[r2SCAN meta-GGA] Mg3Pd4Ga2 (P-3m1, No. 164): energy of formation = -0.64 eV/atom
[PET-OMat-S (machine-learned potential)] Fe2Co3Pt (P-3m1, No. 164): energy of formation = -0.05 eV/atom